DFT results

compound  space group  theory  remark  magnetic moment [μB per atom]
MnO (manganese(II) oxide)  P6_3/mmc, hexagonal  r2SCAN+U  -  0.00
ScWMn2  Fm-3m, cubic  DFT-PBEsol  -  0.15
Li4RhH4F  I4/m, tetragonal  DFT-r2SCAN  -  0.00
Cu3Mg2SbO6  C2/m  DFT-HSE06  -  0.00
NaLa10Ru4Rh6Si9  I4mm  DFT-r2SCAN  the magnetic order is undecided  0.06
Mg3Pd4Sb  Im-3m, cubic  DFT-r2SCAN  -  0.00
TlAgCdTe2  Pnma, orthorhombic  r2SCAN+rVV10  -  0.00
Sc3ReC4  Immm, orthorhombic  DFT-r2SCAN  -  0.00
BaNiGaO  P4/nmm  DFT-r2SCAN  -  0.00
Pd2AlO6  Cmmm  DFT-r2SCAN  -  0.10
Ni5Pt3  R-3m  DFT-r2SCAN  -  0.62
Ac3Os4Ge13  I-4m2, tetragonal  DFT-r2SCAN  -  0.00
Ca3GeSe2S2  R-3m, rhombohedral  r2SCAN+rVV10  -  0.00
BaThO3 (barium thorate)  Pnma, orthorhombic  r2SCAN+U  -  0.00
Hg2In8SnSe3S13  R3m, rhombohedral  r2SCAN+rVV10  -  0.00
Cs8HO3  R-3m, rhombohedral  r2SCAN+rVV10  -  0.08
RhAs11S12Br12  P1  HSE06+D3  -  0.00
V5O9  P-1, triclinic  DFT-r2SCAN  -  0.00
Mg3Cu2  C2/m, monoclinic  DFT (LDA)  -  0.00
LaIr2  Fd-3m, cubic  revTPSS  -  0.00
Zn7Si3O12Te  P-43n, cubic  DFT-r2SCAN  -  0.00
CsIr4Ga4  P4/mmm, tetragonal  DFT-PBEsol  -  0.00
Ca3Cd2Ga9  Immm, orthorhombic  DFT-r2SCAN  -  0.00
K2Ta3Ru8In2Sn5  P4/mmm, tetragonal  r2SCAN+rVV10  -  0.00